With r2SCAN, we obtain for Cr2 Mo1 Pt3 Rh6 (C2/m, monoclinic) an average bond length from Cr to its 12 closest atoms of 2.715 Å and an average bond length from Mo to its 12 closest atoms of 2.709 Å.
With PBEsol, we obtain for Ta3CrMo2Co3Pt3 (P-1) an average bond length from Cr to its 12 closest atoms of 2.684 Å.